Computed values

r2SCAN ΔSCF on HSE06 geometries run on Si(001)–HfO2 interface, O atom (bonded to 1 Si at 1.66 Å and 2 Hf at 2.17 to 2.48 Å; 1.0 Å into the amorphous HfO2 from the interface) in a stack (remark: atoms' shifts narrowly missed their lab check; one small model of the interface) finished: O 1s core-level shift with respect to the mean binding energy in the a-HfO2 interior = 0.79 eV